Simulation summary

formula  space group  case  functional  result
ScNaTe2  R3m  -  r²SCAN  heat of formation -1.35 eV per atom
Sn3Si7  R3m  on the lattice of Ge3Si7  DFT-LDA  electronic density of states near the Fermi level (within about 0.2 eV) 0.107 states/eV per atom
Ag4Pd4Pt  I4/mmm, no. 139  -  r²SCAN  electronic density of states near the Fermi level (within about 0.4 eV) 0.573 states/eV per atom; largest normal-mode wavenumber at the simulation cell's Brillouin-zone center 175.8 cm^-1; energy of mixing ΔE_mix (reference states: Pd5Ag4 and Pt5Ag4, both in space group I4/mmm) -7.821 meV per atom
CNTa2V2  P-3m1, no. 164  -  GGA-PBEsol  volume 12.0 Å³/atom